Computed values

Crystal	Symmetry	System	Functional	Remark	Result
Zr$_2$Pd	I4/mcm	-	anisotropic Eliashberg theory in PBEsol	-	superconducting temperature by anisotropic Eliashberg theory 5.6 K
ordered Na$_{0.5}$Li$_{0.5}$VO$_3$	R3	-	r2SCAN	-	density 3.71 g/cm³; energy above competing phases 70 meV/atom; cohesive energy 5.36 eV/atom
Y$_2$SiBr$_2$	P-3m1	-	r²SCAN+rVV10	-	density 4.24 g/cm³; cohesive energy 4.90 eV/atom
KNa2BO3	Pmmn	-	HSE06	-	calculated least direct gap 4.99 eV
LiMgPtAl	F-43m	-	linear response in PBEsol	-	electron-phonon coupling λ 0.30
BeThB$_2$O$_6$	Pca2$_1$	-	r2SCAN	without LO-TO splitting	highest zone-center phonon 1179 cm-1
ScMgCuP$_2$	P3m1	-	r2SCAN	-	volume 17.6 Å³/atom
ZnBe$_2$N$_2$	R-3m	temperature: 300	Boltzmann equation in PET-MAD, on a structure that the potential relaxed and DFT didn't	-	mean lattice thermal conductivity at 300 K by the Boltzmann equation in a learned potential 50.23 W/(m K); lattice thermal conductivity in its best direction at 300 K by the Boltzmann equation in a learned potential 58.13 W/(m K); lattice thermal conductivity in its worst direction at 300 K by the Boltzmann equation in a learned potential 34.44 W/(m K); ratio of the best direction's lattice thermal conductivity to the worst's at 300 K by the Boltzmann equation in a learned potential 1.69; mean lattice thermal conductivity with one isotope of each element at 300 K by the Boltzmann equation in a learned potential 57.56 W/(m K); mean width of the phonons, as a share of their frequency, at 300 K by the Boltzmann equation in a learned potential 0.7 %
ordered Mg$_{0.5}$Cd$_{0.5}$SiSe$_3$	C2	-	r2SCAN	-	magnetic moment 0.00 μB/atom
ZnGeP$_2$S$_6$	R3	-	r²SCAN with independent particles and HSE06's gap, at long wavelengths	-	long-wave birefringence by independent particles 0.387; long-wave refractive index by independent particles 2.61
NaTa(BO3)2	R-3c	-	r2SCAN	-	density 4.78 g/cm³; energy above competing phases 27 meV/atom; cohesive energy 6.57 eV/atom
NdY$_2$O$_3$Br$_3$	P4/nmm	-	r2SCAN	4f moments left out	magnetic moment 0.00 μB/atom
AgLaOS	P4/nmm	-	r²SCAN+rVV10	-	static dielectric constant 23.1
MgS$_2$	Ibam	-	HSE06	-	calculated least direct gap 3.49 eV
Hf$_2$Ni$_2$AlSb	R3m	-	r2SCAN	-	formation energy -0.70 eV/atom
Sr$_2$PtAgP$_2$	Pmma	-	r²SCAN+rVV10, from the optical spectrum	-	plasma energy of the free electrons 3.51 eV